Relaxed structures from a DFT study of interstitial O near the interface of HfO2/SiO2 on Si(001)

They can include metastable forms and reference structures, such as a clean host or a free molecule. Learned potentials proposed many of the starting structures, and made any amorphous part.

A periodic cell (H4Hf33O131Si122, charge -1, net moment 1 μB), relaxed in r2SCAN:
290
Lattice="10.8885 0 0 0 10.8885 0 1.0762 -0.3654 37.9438" pbc="T T T"
O 2.89 2.687 0.155
O 8.355 8.071 0.205
Si 9.492 9.235 0.246
Si 4.063 3.821 0.28
Si 2.034 7.018 0.346
Si 1.618 1.699 0.412
Si 4.144 9.354 0.428
Si 7.539 1.763 0.55
Si 7.226 6.938 0.488
Si 9.216 3.543 0.606
Si 0.279 8.114 1.532
Si 2.858 0.016 1.619
Si 8.515 -0.016 1.704
Si 5.709 2.745 1.652
Si 3.054 5.43 1.707
Si 8.337 5.348 1.796
Si 5.671 8.158 1.756
Si 0.135 2.727 1.861
Si 4.313 1.337 2.983
Si 9.825 6.754 2.995
Si 1.569 9.486 3.005
Si 1.603 4.118 3.076
Si 4.374 6.758 3.13
Si 7.079 9.533 3.056
Si 9.82 1.249 3.195
Si 6.966 4.059 3.167
Si 5.674 -0.016 4.398
Si 2.973 2.698 4.39
Si 0.255 5.448 4.448
Si 2.953 8.144 4.4
Si 8.45 8.123 4.381
Si 8.393 2.659 4.452
Si 5.681 5.423 4.542
Si 0.297 10.793 4.503
Si 1.653 1.325 5.805
Si 7.032 1.313 5.803
Si 4.299 4.035 5.825
Si 9.782 4.042 5.791
Si 1.613 6.796 5.802
Si 7.102 6.786 5.818
Si 4.333 9.494 5.782
Si 9.784 9.451 5.815
Si 8.415 -0.055 7.145
Si 3.003 -0.029 7.184
Si 0.265 2.681 7.159
Si 5.692 2.681 7.162
Si 2.957 5.425 7.164
Si 8.436 5.393 7.183
Si 0.253 8.11 7.189
Si 5.714 8.142 7.164
Si 9.775 1.307 8.513
Si 7.059 4.018 8.539
Si 1.615 4.062 8.531
Si 4.352 6.756 8.526
Si 1.627 9.474 8.528
Si 7.084 9.491 8.544
Si 4.377 1.328 8.553
Si 9.787 6.751 8.558
Si 11.121 -0.075 9.868
Si 5.755 -0.025 9.914
Si 8.407 2.64 9.91
Si 3.027 2.734 9.874
Si 5.705 5.384 9.9
Si 11.139 5.394 9.917
Si 3.015 8.134 9.896
Si 8.417 8.107 9.922
Si 1.648 1.318 11.109
Si 1.641 6.767 11.242
Si 9.741 4.03 11.25
Si 4.383 4.051 11.333
Si 7.038 6.741 11.281
Si 4.424 9.484 11.252
Si 9.768 9.47 11.3
Si 7.089 1.289 11.366
Si 3.056 0.046 12.474
Si 11.16 2.608 12.459
Si 3.018 5.47 12.649
Si 11.193 8.131 12.617
Si 5.738 2.671 12.748
Si 8.382 5.386 12.654
Si 5.712 8.085 12.7
Si 8.389 10.735 12.766
Si 1.629 3.973 13.771
Si 1.763 9.555 13.807
Si 9.913 1.225 13.907
Si 9.821 6.748 13.94
Si 4.354 1.264 14.044
Si 7.106 4.009 14.142
Si 4.251 6.881 14.101
Si 7.051 9.325 14.234
Si 11.019 5.123 15.093
Si 0.676 0.18 15.207
Si 2.738 2.529 15.217
Si 8.886 2.814 15.217
Si 3.351 8.732 15.325
Si 5.187 10.325 15.32
Si 8.372 7.711 15.524
O 1.664 1.389 15.707
O 9.936 4.008 15.678
O 7.473 6.457 16.051
Si 6.591 5.1 16.21
H 0.906 5.801 16.154
O 3.155 3.395 16.534
O 8.478 1.974 16.572
O 11.246 10.242 16.577
H 5.48 -0.136 16.718
O 2.549 8.678 16.782
O 5.213 5.627 16.904
O 9.117 8.23 16.891
O 7.188 4.016 17.264
Si 1.364 9.466 17.606
Si 8.034 2.79 17.922
Si 2.571 3.686 18.033
O 0.996 4.066 17.978
O 10.066 6.006 17.968
Si 9.884 7.604 18.188
O 11.311 8.37 18.356
Si 4.836 5.727 18.494
O 9.354 3.46 18.584
O 3.398 4.954 18.637
O 2.067 10.539 18.593
Si 10.518 4.596 18.67
O 2.742 2.287 18.83
O 7.251 1.79 18.933
O 4.976 7.256 19.065
O 5.936 4.858 19.308
Si 2.057 0.994 19.539
O 8.957 7.823 19.519
O 11.379 1.356 19.802
O 6.531 10.143 19.847
Si 7.366 0.643 20.145
O 10.749 4.885 20.227
O 9 0.422 20.267
Hf 5.812 8.343 20.538
O 2.812 0.703 20.913
Si 6.349 4.847 20.861
Si 10.289 1.107 20.956
Si 9.026 8.012 21.135
O 7.808 4.282 21.165
O 6.308 6.412 21.355
O 6.95 1.23 21.584
O 5.189 3.983 21.599
O 3.342 5.859 21.627
O 10.15 8.958 21.649
O 7.552 8.46 21.732
O 10.009 2.481 21.844
Hf 9.7 4.514 21.819
O 4.281 8.348 21.84
O 9.175 6.583 21.947
O 1.622 7.892 21.949
O 10.901 0.309 22.237
O 2.709 3.26 22.231
Si 3.807 4.429 22.263
Si 3.048 7.312 22.278
O 4.894 -0.122 22.673
Hf 3.16 1.086 22.818
Hf 11.52 9.294 23.047
O 11.244 4.903 23.139
Hf 7.463 6.716 23.227
O 2.48 10.04 23.35
Hf 6.396 0.986 23.474
O 4.829 2.24 23.718
O 1.491 1.842 23.751
O 6.404 5.085 23.789
Hf 10.365 1.583 23.881
O 3.715 4.738 23.891
O 8.803 4.922 23.901
O 3.294 7.322 23.946
O 8.332 2.083 23.955
O 5.831 7.66 24.026
Hf 4.448 9.303 24.003
Hf 1.762 3.856 24.177
O 11.406 7.865 24.541
O 10.559 -0.237 24.68
Hf 10.349 6.083 24.703
O 8.646 7.489 24.716
O 6.241 10.202 24.746
Hf 7.455 3.672 24.959
Hf 4.993 6.013 24.967
O 3.674 0.486 25.102
O 10.9 3.14 25.243
O 1.297 5.559 25.467
O 6.525 1.717 25.564
Hf 4.495 2.31 25.81
O 2.635 3.084 25.916
O 5.553 4.122 25.919
Hf 2.102 7.399 25.911
O 3.663 8.857 25.922
O 6.634 6.345 26.33
O 3.689 6.117 26.47
O 8.546 9.803 26.484
O 9.69 6.046 26.576
Hf 6.759 -0.177 26.661
Hf 8.226 7.635 26.724
Hf 10.466 10.473 26.726
O 1.391 0.82 26.837
O 1.209 9.156 26.803
Hf 2.975 10.522 26.838
O 7.934 3.791 26.876
O 9.865 1.494 27.01
Hf 0.862 2.76 27.116
O 4.677 0.863 27.373
O 6.409 8.889 27.515
Hf 6.434 4.931 27.85
O 1.872 6.963 28.018
O 9.902 7.976 27.997
O 7.234 1.122 28.171
O 10.315 3.954 28.186
Hf 8.802 2.529 28.335
O 4.854 3.594 28.347
O 2.159 3.855 28.306
Hf 3.273 5.547 28.433
O 7.949 6.191 28.54
Hf 9.876 5.9 28.709
O 5.144 6.402 28.812
O 2.726 9.73 28.812
O 10.572 10.371 28.835
Hf 11.659 8.55 28.922
Hf 5.554 1.842 29.183
O 0.884 1.908 29.344
Hf 5.707 8.358 29.338
O 7.228 3.482 29.385
O 5.349 10.501 29.69
O 3.67 1.515 29.887
O 11.011 6.975 30.084
O 9.223 1.904 30.241
Hf 2.331 3.009 30.161
O 7.316 8.239 30.34
O 2.893 5.153 30.351
Hf 10.851 0.526 30.538
Hf 3.517 10.366 30.484
O 9.485 4.673 30.752
O 0.906 9.39 30.843
O 4.344 8.473 30.856
O 5.812 2.501 31.232
Hf 7.88 3.258 31.354
O 1.896 0.872 31.605
O 1.033 3.728 31.622
Si 10.545 4.521 31.949
Si 7.668 8.439 31.901
O 3.477 3.411 32.05
O 7.046 4.939 32.078
Hf 11.128 7.893 32.087
O 9.85 0.107 32.245
O 2.357 7.237 32.24
O 9.135 7.889 32.163
O 7.421 9.985 32.292
Hf 2.481 5.21 32.417
Si 4.794 2.616 32.502
O 7.795 1.74 32.627
O 11.198 5.844 32.599
O 6.479 7.614 32.741
O 3.18 9.856 32.686
Si 8.383 0.27 32.894
O 4.212 1.149 32.907
O 4.704 5.967 32.931
Hf 4.028 7.974 32.914
Si 2.707 0.491 32.98
O 9.779 3.597 33.081
Si 6.352 5.962 33.08
O 5.411 3.323 33.844
O 11.169 8.714 33.909
O 1.901 0.781 34.32
O 2.419 5.207 34.391
O 8.255 0.075 34.524
O 7.166 5.858 34.501
Si 9.983 3.444 34.729
O 3.399 7.633 34.794
O 11.504 2.888 35.103
O 9.244 7.466 35.247
O 8.794 2.512 35.271
O 9.621 4.913 35.295
Si 10.746 8.13 35.339
Si 1.949 1.95 35.449
O 3.478 2.536 35.355
Si 5.105 2.793 35.365
Si 2.436 6.46 35.407
Si 7.813 1.243 35.545
O 6.199 1.572 35.517
Si 8.467 6.061 35.464
O 11.816 6.979 35.722
O 5.442 3.787 36.624
O 10.804 9.205 36.598
O 1.87 1.248 36.917
O 2.877 5.888 36.876
O 8.159 0.766 37.048
O 7.855 5.988 36.974
H 10.788 3.614 37.23
H 5.88 9.566 37.171
O 4.146 7.851 37.887

A periodic cell (H4Hf33O131Si122), relaxed in r2SCAN:
290
Lattice="10.8885 0 0 0 10.8885 0 1.0762 -0.3654 37.9438" pbc="T T T"
O 2.904 2.686 0.165
O 8.368 8.069 0.218
Si 9.505 9.232 0.239
Si 4.076 3.82 0.269
Si 2.049 7.013 0.333
Si 1.631 1.696 0.401
Si 4.16 9.351 0.418
Si 7.554 1.76 0.534
Si 7.241 6.931 0.482
Si 9.233 3.54 0.595
Si 0.295 8.111 1.524
Si 2.875 0.014 1.61
Si 5.726 2.744 1.641
Si 8.53 -0.017 1.696
Si 3.069 5.429 1.7
Si 5.685 8.155 1.75
Si 8.354 5.343 1.79
Si 0.149 2.724 1.854
Si 4.33 1.336 2.973
Si 9.843 6.752 2.986
Si 1.586 9.483 2.995
Si 7.094 9.532 3.047
Si 1.619 4.116 3.066
Si 4.389 6.757 3.124
Si 9.834 1.248 3.188
Si 6.983 4.055 3.158
Si 5.692 -0.016 4.39
Si 2.991 2.697 4.381
Si 8.409 2.658 4.447
Si 0.272 5.446 4.441
Si 2.969 8.144 4.394
Si 8.467 8.121 4.372
Si 5.7 5.421 4.534
Si 0.315 10.791 4.493
Si 1.671 1.323 5.795
Si 7.051 1.311 5.797
Si 4.318 4.034 5.816
Si 9.8 4.04 5.784
Si 1.629 6.794 5.795
Si 7.121 6.784 5.81
Si 9.802 9.449 5.804
Si 4.352 9.494 5.774
Si 8.438 -0.054 7.137
Si 3.022 -0.029 7.178
Si 0.284 2.677 7.151
Si 5.711 2.683 7.156
Si 2.976 5.423 7.157
Si 8.456 5.393 7.179
Si 0.269 8.109 7.183
Si 5.735 8.142 7.155
Si 4.396 1.33 8.546
Si 9.797 1.307 8.508
Si 7.079 4.018 8.533
Si 1.636 4.057 8.52
Si 4.373 6.756 8.515
Si 1.642 9.475 8.52
Si 7.11 9.49 8.532
Si 9.806 6.752 8.557
Si 11.142 -0.075 9.87
Si 5.787 -0.021 9.901
Si 8.43 2.642 9.906
Si 3.044 2.732 9.873
Si 5.723 5.388 9.896
Si 11.164 5.386 9.91
Si 3.036 8.134 9.889
Si 8.436 8.109 9.923
Si 1.663 1.321 11.113
Si 9.757 4.037 11.246
Si 1.656 6.778 11.232
Si 4.431 9.506 11.229
Si 4.409 4.049 11.326
Si 7.05 6.745 11.279
Si 9.788 9.472 11.301
Si 7.113 1.292 11.36
Si 3.084 0.058 12.485
Si 11.175 2.615 12.463
Si 11.207 8.121 12.622
Si 5.763 2.672 12.745
Si 3.015 5.442 12.654
Si 8.403 5.397 12.655
Si 5.736 8.121 12.699
Si 8.408 10.74 12.771
Si 1.631 3.967 13.799
Si 1.81 9.526 13.79
Si 9.943 1.219 13.906
Si 9.837 6.75 13.951
Si 4.118 7.035 14.012
Si 4.379 1.28 14.056
Si 7.121 4.022 14.128
Si 7.073 9.341 14.253
Si 11.033 5.135 15.118
Si 0.712 0.171 15.233
Si 2.765 2.535 15.239
Si 8.909 2.813 15.244
Si 3.391 8.793 15.424
Si 5.235 10.372 15.358
Si 8.394 7.721 15.534
O 1.705 1.372 15.709
O 9.948 4.014 15.683
O 7.479 6.467 16.026
Si 6.599 5.114 16.22
H 0.929 5.818 16.166
O 8.477 1.982 16.583
O 3.168 3.399 16.551
O 11.261 10.242 16.59
H 5.534 -0.089 16.753
O 2.557 8.716 16.833
O 5.212 5.653 16.877
O 9.132 8.242 16.893
O 7.196 4.026 17.253
Si 1.359 9.496 17.668
Si 8.035 2.805 17.942
O 1.002 4.083 17.968
O 10.076 6.019 17.958
Si 2.576 3.706 18.053
Si 9.884 7.612 18.206
O 11.31 8.384 18.38
Si 4.839 5.764 18.484
O 9.363 3.478 18.572
O 3.4 4.991 18.618
O 2.06 10.578 18.629
Si 10.528 4.612 18.68
O 7.236 1.818 18.94
O 2.748 2.315 18.856
O 4.978 7.296 19.031
O 5.943 4.893 19.283
O 8.943 7.832 19.515
Si 2.058 1.034 19.595
O 11.376 1.396 19.821
O 6.53 10.174 19.839
Si 7.357 0.671 20.165
O 10.761 4.909 20.227
O 8.995 0.464 20.258
Hf 5.817 8.372 20.531
Si 6.357 4.881 20.844
O 2.809 0.736 20.96
Si 10.276 1.143 20.97
O 7.818 4.314 21.131
Si 9.03 8.043 21.134
O 6.319 6.45 21.323
O 6.942 1.253 21.599
O 5.191 4.022 21.575
O 3.341 5.889 21.603
O 10.168 8.989 21.609
O 7.557 8.499 21.725
Hf 9.702 4.547 21.828
O 4.286 8.377 21.823
O 9.998 2.516 21.852
O 9.178 6.617 21.944
O 1.632 7.942 21.921
O 10.877 0.338 22.247
O 2.726 3.284 22.24
Si 3.814 4.464 22.256
Si 3.048 7.342 22.258
O 4.888 -0.09 22.684
Hf 3.181 1.14 22.878
Hf 11.525 9.328 23.035
O 11.251 4.928 23.137
Hf 7.463 6.758 23.221
O 2.478 10.073 23.379
Hf 6.384 1.016 23.504
O 1.478 1.876 23.749
O 4.853 2.286 23.759
O 6.406 5.133 23.752
Hf 10.358 1.616 23.897
O 3.714 4.79 23.874
O 8.805 4.934 23.886
O 3.286 7.354 23.925
O 8.316 2.104 23.955
O 5.828 7.692 24.013
Hf 4.446 9.325 23.994
Hf 1.778 3.884 24.183
O 11.399 7.88 24.511
O 10.557 -0.211 24.677
Hf 10.343 6.095 24.706
O 8.644 7.495 24.717
O 6.229 10.215 24.752
Hf 7.441 3.698 24.928
Hf 4.99 6.045 24.955
O 3.668 0.554 25.133
O 10.906 3.177 25.247
O 1.298 5.585 25.466
O 6.527 1.723 25.605
O 2.648 3.107 25.911
O 5.559 4.168 25.856
Hf 2.087 7.431 25.878
O 3.656 8.87 25.905
Hf 4.533 2.34 25.959
O 6.631 6.345 26.319
O 3.678 6.146 26.465
O 8.548 9.791 26.48
O 9.697 6.062 26.582
Hf 6.74 -0.196 26.67
Hf 8.218 7.637 26.732
Hf 10.451 10.497 26.716
O 1.393 0.838 26.848
O 7.938 3.792 26.849
O 1.181 9.165 26.79
Hf 2.969 10.522 26.829
O 9.872 1.521 26.986
Hf 0.875 2.777 27.108
O 4.733 0.716 27.393
O 6.42 8.853 27.53
Hf 6.42 4.89 27.802
O 1.824 6.989 28.002
O 9.862 7.973 28.037
O 4.949 3.315 28.087
O 7.29 1.069 28.186
O 10.327 3.965 28.187
Hf 8.805 2.538 28.321
O 2.213 3.851 28.301
Hf 3.196 5.611 28.42
O 7.922 6.161 28.526
Hf 9.854 5.902 28.721
O 5.119 6.322 28.799
O 2.705 9.719 28.805
O 10.556 10.391 28.83
Hf 11.622 8.569 28.923
Hf 5.603 1.733 29.198
O 0.891 1.92 29.342
Hf 5.711 8.294 29.339
O 7.211 3.468 29.372
O 5.366 10.449 29.718
O 3.683 1.487 29.874
O 11.014 6.972 30.09
O 9.228 1.921 30.234
Hf 2.35 2.992 30.161
O 2.919 5.136 30.346
O 7.308 8.19 30.355
Hf 10.848 0.54 30.534
Hf 3.512 10.337 30.471
O 9.479 4.679 30.751
O 4.325 8.426 30.832
O 0.889 9.396 30.843
O 5.806 2.501 31.222
Hf 7.874 3.261 31.34
O 1.907 0.87 31.599
O 1.036 3.73 31.603
Si 10.546 4.517 31.941
Si 7.667 8.43 31.91
O 3.472 3.395 32.059
O 7.049 4.941 32.077
Hf 11.128 7.887 32.083
O 9.85 0.119 32.241
O 2.354 7.228 32.241
O 9.135 7.885 32.178
O 7.425 9.983 32.273
Hf 2.479 5.202 32.409
Si 4.798 2.608 32.499
O 7.787 1.742 32.616
O 11.198 5.836 32.599
O 3.192 9.848 32.667
O 6.475 7.615 32.76
Si 8.379 0.272 32.881
O 4.226 1.141 32.917
O 4.706 5.958 32.932
Hf 4.031 7.962 32.906
Si 2.721 0.484 32.97
O 9.789 3.587 33.074
Si 6.354 5.958 33.084
O 5.418 3.321 33.839
O 11.179 8.708 33.909
O 1.917 0.77 34.315
O 2.42 5.199 34.386
O 8.249 0.072 34.512
O 7.172 5.849 34.504
Si 9.992 3.436 34.718
O 3.404 7.627 34.79
O 11.512 2.877 35.102
O 8.805 2.504 35.27
O 9.631 4.903 35.292
O 9.253 7.458 35.255
Si 10.756 8.122 35.335
Si 1.958 1.942 35.439
O 3.486 2.533 35.36
Si 5.112 2.791 35.357
Si 2.442 6.453 35.398
Si 7.818 1.239 35.534
O 6.206 1.573 35.523
Si 8.478 6.051 35.457
O 11.826 6.974 35.732
O 5.449 3.788 36.619
O 10.812 9.202 36.596
O 1.881 1.243 36.913
O 2.891 5.881 36.87
O 8.169 0.758 37.04
O 7.87 5.977 36.975
H 10.812 3.621 37.226
H 5.899 9.564 37.164
O 4.16 7.85 37.886

A periodic cell (H4Hf33O131Si122, charge -2), relaxed in r2SCAN:
290
Lattice="10.8885 0 0 0 10.8885 0 1.0762 -0.3654 37.9438" pbc="T T T"
O 2.869 2.681 0.141
O 8.332 8.066 0.189
Si 4.043 3.812 0.289
Si 9.472 9.227 0.254
Si 1.6 1.692 0.414
Si 2.012 7.008 0.354
Si 4.119 9.345 0.43
Si 7.207 6.933 0.49
Si 7.517 1.753 0.555
Si 9.19 3.532 0.609
Si 0.253 8.101 1.536
Si 2.833 0.006 1.619
Si 5.684 2.729 1.653
Si 3.027 5.419 1.712
Si 8.488 10.861 1.708
Si 8.311 5.338 1.795
Si 5.644 8.147 1.755
Si 0.11 2.715 1.859
Si 4.283 1.327 2.985
Si 9.795 6.743 2.998
Si 1.539 9.478 3.006
Si 1.572 4.108 3.078
Si 4.345 6.751 3.133
Si 7.048 9.522 3.058
Si 9.791 1.24 3.197
Si 6.938 4.048 3.164
Si 5.639 -0.029 4.398
Si 2.941 2.686 4.39
Si 2.918 8.135 4.402
Si 8.416 8.109 4.382
Si 8.36 2.649 4.453
Si 0.222 5.436 4.45
Si 5.648 5.407 4.537
Si 0.263 10.781 4.504
Si 1.62 1.314 5.804
Si 6.995 1.302 5.802
Si 4.264 4.023 5.824
Si 9.746 4.032 5.793
Si 1.575 6.787 5.804
Si 7.065 6.768 5.814
Si 9.748 9.437 5.814
Si 4.296 9.484 5.785
Si 8.371 10.816 7.14
Si 2.963 -0.039 7.187
Si 0.231 2.669 7.155
Si 5.652 2.668 7.163
Si 2.919 5.412 7.162
Si 8.398 5.383 7.186
Si 0.211 8.097 7.195
Si 5.67 8.117 7.155
Si 9.736 1.292 8.498
Si 7.015 4.01 8.537
Si 1.571 4.057 8.529
Si 4.305 6.744 8.529
Si 1.587 9.462 8.531
Si 7.039 9.462 8.528
Si 4.333 1.321 8.558
Si 9.739 6.742 8.57
Si 5.697 -0.075 9.889
Si 11.071 -0.09 9.862
Si 8.37 2.621 9.89
Si 2.983 2.739 9.877
Si 5.663 5.375 9.901
Si 11.1 5.389 9.923
Si 2.963 8.116 9.904
Si 8.355 8.09 9.933
Si 1.599 1.31 11.091
Si 9.696 4.012 11.237
Si 7.06 1.224 11.304
Si 4.33 4.066 11.341
Si 1.609 6.743 11.268
Si 6.965 6.739 11.306
Si 4.392 9.437 11.263
Si 9.72 9.451 11.299
Si 2.996 0.016 12.438
Si 11.124 2.608 12.449
Si 5.708 2.599 12.636
Si 8.316 5.351 12.637
Si 11.125 8.111 12.627
Si 3.033 5.538 12.703
Si 5.607 8.028 12.763
Si 8.346 10.717 12.765
Si 1.607 3.996 13.724
Si 1.677 9.574 13.796
Si 9.86 1.237 13.897
Si 9.726 6.72 13.947
Si 4.314 1.245 13.971
Si 7.086 3.855 14.06
Si 6.994 9.31 14.226
Si 4.297 6.801 14.3
Si 2.72 2.533 15.14
Si 10.983 5.115 15.06
Si 0.631 0.21 15.177
Si 8.859 2.812 15.23
O 6.016 4.499 15.155
Si 3.282 8.727 15.236
Si 5.113 10.319 15.271
Si 8.281 7.7 15.553
O 1.638 1.414 15.666
O 9.925 3.997 15.685
H 0.873 5.806 16.112
O 7.322 6.528 16.164
O 3.181 3.381 16.461
O 8.474 1.995 16.609
Si 6.405 5.239 16.562
O 11.221 10.299 16.577
H 5.39 -0.103 16.663
O 2.522 8.709 16.744
O 9.105 8.219 16.887
O 7.303 4.109 17.346
Si 1.363 9.51 17.567
Si 8.095 2.838 17.955
Si 2.652 3.719 17.958
O 1.085 4.135 17.985
O 10.105 6.025 17.991
Si 9.901 7.626 18.175
O 11.307 8.425 18.35
Si 5.033 5.708 18.413
O 3.547 4.994 18.459
O 9.453 3.453 18.613
O 2.082 10.582 18.566
Si 10.59 4.619 18.671
O 2.808 2.339 18.805
O 7.316 1.837 18.984
O 5.149 7.245 19.024
O 5.957 4.793 19.397
Si 2.115 1.039 19.499
O 8.982 7.828 19.529
O 11.446 1.416 19.808
O 6.604 10.159 19.864
Si 7.435 0.664 20.156
O 10.815 4.907 20.237
O 9.069 0.439 20.28
Hf 5.891 8.345 20.519
O 2.876 0.745 20.88
Si 6.396 4.837 20.927
Si 10.36 1.132 20.952
Si 9.078 8.019 21.138
O 7.861 4.286 21.236
O 6.36 6.412 21.39
O 7.02 1.229 21.609
O 3.398 5.862 21.634
O 5.249 3.976 21.688
O 7.607 8.463 21.748
O 10.198 8.971 21.651
Hf 9.766 4.532 21.817
O 4.343 8.353 21.823
O 10.069 2.493 21.864
O 1.68 7.901 21.947
O 9.237 6.598 21.969
O 10.977 0.323 22.229
O 2.744 3.277 22.245
Si 3.849 4.439 22.29
Si 3.111 7.324 22.269
O 4.936 -0.106 22.676
Hf 3.199 1.096 22.788
Hf 0.684 9.301 23.037
O 11.291 4.917 23.157
Hf 7.511 6.727 23.234
O 2.531 10.055 23.336
Hf 6.44 0.997 23.481
O 4.861 2.243 23.726
O 1.544 1.848 23.764
O 6.451 5.101 23.818
Hf 10.414 1.591 23.874
O 3.748 4.751 23.916
O 8.849 4.938 23.927
O 3.347 7.338 23.942
O 8.38 2.094 23.975
O 5.879 7.675 24.04
Hf 4.491 9.318 24.003
Hf 1.802 3.862 24.191
O 11.457 7.877 24.541
O 10.597 -0.231 24.678
Hf 10.391 6.101 24.712
O 8.69 7.508 24.733
O 6.286 10.214 24.749
Hf 7.504 3.685 24.971
Hf 5.036 6.032 24.978
O 3.719 0.482 25.113
O 10.941 3.14 25.25
O 1.333 5.569 25.485
O 6.563 1.729 25.573
Hf 4.53 2.319 25.799
O 2.672 3.09 25.933
O 5.592 4.131 25.94
Hf 2.143 7.41 25.918
O 3.701 8.866 25.926
O 6.666 6.364 26.349
O 3.728 6.13 26.479
O 8.582 9.816 26.496
O 9.727 6.059 26.587
Hf 6.797 -0.161 26.665
Hf 8.263 7.647 26.733
Hf 10.505 10.483 26.723
O 1.426 0.827 26.841
O 1.246 9.164 26.809
Hf 3.015 10.533 26.842
O 7.971 3.805 26.891
O 9.898 1.501 27.021
Hf 0.894 2.766 27.123
O 4.708 0.887 27.383
O 6.433 8.912 27.522
Hf 6.467 4.944 27.861
O 1.91 6.975 28.025
O 9.935 7.987 28.007
O 7.262 1.135 28.182
O 10.348 3.961 28.193
Hf 8.834 2.538 28.344
O 2.183 3.866 28.313
O 4.876 3.63 28.379
Hf 3.311 5.551 28.44
O 7.984 6.199 28.551
Hf 9.91 5.907 28.715
O 5.174 6.42 28.823
O 2.76 9.741 28.821
O 10.606 10.38 28.835
Hf 11.693 8.558 28.928
Hf 5.578 1.861 29.187
O 0.91 1.915 29.346
Hf 5.724 8.376 29.34
O 7.254 3.488 29.393
O 5.376 10.521 29.703
O 3.692 1.53 29.891
O 11.044 6.981 30.089
O 9.252 1.914 30.25
Hf 2.352 3.02 30.165
O 7.333 8.245 30.337
O 2.913 5.166 30.356
Hf 10.874 0.532 30.541
Hf 3.545 10.383 30.493
O 9.505 4.685 30.752
O 0.925 9.398 30.849
O 4.367 8.489 30.865
O 5.83 2.514 31.238
Hf 7.902 3.266 31.361
O 1.914 0.881 31.605
O 1.048 3.737 31.624
Si 7.684 8.442 31.899
Si 10.56 4.53 31.952
O 3.491 3.42 32.052
O 7.058 4.947 32.073
Hf 11.144 7.903 32.093
O 9.866 0.108 32.244
O 2.37 7.248 32.243
O 9.15 7.889 32.157
O 7.438 9.987 32.288
Hf 2.496 5.22 32.419
Si 4.809 2.626 32.505
O 7.81 1.741 32.622
O 11.213 5.852 32.604
O 6.494 7.619 32.739
O 3.193 9.864 32.693
Si 8.399 0.272 32.893
O 4.225 1.156 32.903
O 4.714 5.976 32.926
Hf 4.039 7.982 32.922
Si 2.72 0.499 32.983
O 9.784 3.605 33.075
Si 6.362 5.967 33.077
O 5.417 3.333 33.849
O 11.168 8.725 33.912
O 1.904 0.787 34.315
O 2.432 5.211 34.389
O 8.262 0.077 34.52
O 7.169 5.859 34.498
Si 9.984 3.448 34.728
O 3.407 7.633 34.796
O 11.506 2.893 35.092
O 9.243 7.466 35.238
O 3.478 2.536 35.345
O 8.792 2.513 35.259
O 9.622 4.917 35.289
Si 10.744 8.134 35.341
Si 1.948 1.953 35.449
Si 5.105 2.795 35.37
Si 2.44 6.461 35.411
Si 7.813 1.243 35.542
O 6.199 1.572 35.505
Si 8.467 6.062 35.466
O 11.817 6.98 35.706
O 5.436 3.782 36.63
O 10.797 9.201 36.602
O 1.86 1.247 36.909
O 2.865 5.881 36.876
O 8.155 0.765 37.04
O 7.845 5.984 36.968
H 10.753 3.592 37.224
H 5.852 9.554 37.168
O 4.119 7.844 37.884
